DFT results

When a neutral Ga_As center in AsGaPt5 (#123) (28-atom host supercell) is calculated with PBEsol, the density of states within about 0.4 eV of the Fermi level is 0.371 states/eV per atom.